{"formula": "ScIn3S6", "sg": "No. 146", "xc": "DFT-HSE06", "average volume per atom [Å³ per atom]": 21.9}
{"formula": "(20-1) Zr2Sb2H surface", "sg": "No. 12", "xc": "r2SCAN+rVV10", "surface energy γ [J m⁻²]": 0.94}
{"formula": "LuBi3O6", "sg": "No. 148", "case": "Li_{Bi}", "xc": "the study of a defect (r2SCAN, against HSE06's band edges)", "defect formation energy E_f (E_F at midgap, most favorable chemical potentials) [eV]": -0.35}
{"formula": "(2-1-11) Hf6CN2 surface", "sg": "No. 162", "xc": "DFT-PBEsol", "surface energy γ [J m⁻²]": 1.94}
{"formula": "rhombohedral LaAlO3", "sg": "R-3c", "xc": "DFT-HSE06", "HSE06 conduction-band complexity factor": 2, "smallest principal electron effective mass (HSE06) [m_0]": 0.58, "effective mass m* of electrons along the axis of largest mass from the HSE06 hybrid functional [m_0]": 0.59, "HSE06 minimum direct CB1–CB2 splitting near the CBM [eV]": 0.00, "assured n-type complexity factor calculated with the HSE06 hybrid functional": 2, "assured DOS mass m_d* for electrons from HSE06 [m_0]": 0.92}
{"formula": "La5Bi2O12", "sg": "C2/m", "xc": "DFT-r2SCAN", "G [GPa]": 47, "E-modulus [GPa]": 124}
{"formula": "CsScW2O8", "sg": "No. 164", "xc": "DFT-HSE06", "enthalpy of formation [eV atom⁻¹]": -2.56}
{"formula": "V2Re", "sg": "No. 164", "xc": "DFT-r2SCAN", "formation energy E_f of the most favorable swap defect between two different elements [eV]": 0.32}
{"formula": "(001) orthorhombic Sr2Si surface", "xc": "DFT-r2SCAN", "remark": "on (001), C next to Sr, H to Si and Sr", "kinetic barrier to dissociation of surface-bound CH4 with the r2SCAN meta-GGA [eV]": 0.92, "r2SCAN E_act for surface dissociation of CH4 (gas-phase initial state) [eV]": 0.789, "r2SCAN dissociative adsorption energy of CH4 (adjacent fragments) [eV]": -0.08, "r2SCAN saddle-point energy for CH4 dissociation [eV]": 0.79}
{"formula": "chalcopyrite ZnSiP2", "sg": "I-42d", "xc": "DFT-r2SCAN", "average volume per atom [Å³ per atom]": 18.9}
{"formula": "wurtzite-stannite Ag2HgGeS4", "xc": "DFT-r2SCAN", "enthalpy of formation [eV atom⁻¹]": -0.30}
{"formula": "Sc3GaO6", "sg": "No. 206", "xc": "the study of doping limits (r2SCAN, against HSE06's band edges)", "Fermi-level limit for hole doping, measured upward from the top of the valence band [eV]": 0.93, "n-type Fermi-level pinning position below the conduction band edge [eV]": 0.21}
{"formula": "CaAcIn", "sg": "P63/mmc", "case": "(10-12) surface", "xc": "DFT-PBEsol", "E_vac − E_F [eV]": 3.19}
{"formula": "weberite-type Pr3NbO7", "xc": "DFT-HSE06", "remark": "4f levels left out", "calculated E_g^dir [eV]": 4.32, "calculated band gap in the presence of spin-orbit coupling [eV]": 4.29}
{"formula": "SrNb2O4", "sg": "No. 57", "xc": "DFT-HSE06", "calculated E_g^dir [eV]": 2.26, "calculated band gap in the presence of spin-orbit coupling [eV]": 1.92}
{"formula": "PbTi3O7", "sg": "P21/m", "xc": "DFT-HSE06", "calculated E_g^dir [eV]": 3.79, "calculated band gap in the presence of spin-orbit coupling [eV]": 3.42, "density [g/cm^3]": 5.77, "energy relative to competing phases [meV/atom]": -3, "experiment": "density = 5790 kg/m³ (monoclinic)"}
{"formula": "V5C2", "sg": "No. 15", "xc": "DFT-r2SCAN", "average volume per atom [Å³ per atom]": 10.6}
{"formula": "Mg2Si5N8", "sg": "Cc", "xc": "DFT-r2SCAN", "G [GPa]": 112, "E-modulus [GPa]": 274}
{"formula": "(001) orthorhombic PdSn surface", "xc": "DFT-r2SCAN", "surface energy γ [J m⁻²]": 1.04}
{"formula": "(010) Mg3RhSn surface", "sg": "No. 63", "xc": "DFT-r2SCAN", "surface energy γ [J m⁻²]": 0.94}
{"formula": "Pd2Sn", "sg": "No. 62", "xc": "DFT-r2SCAN", "G [GPa]": 22, "E-modulus [GPa]": 63}
{"formula": "(001) BaNiGe surface", "sg": "No. 62", "xc": "RPA, on RPBE's structures", "hydrogen adsorption energy in the random phase approximation [eV]": -0.26, "CO adsorption energy (RPA) [eV]": -0.24, "E_ads(H) − E_ads(CO) (RPA) [eV]": -0.02}
{"formula": "Mg2Pd2Ga", "sg": "No. 71", "xc": "DFT-r2SCAN", "magnetic moment [μ_B/atom]": 0.00}
{"formula": "tetragonal TlInTe2", "sg": "I4/mcm", "xc": "r2SCANh", "magnetic moment [μ_B/atom]": 0.00}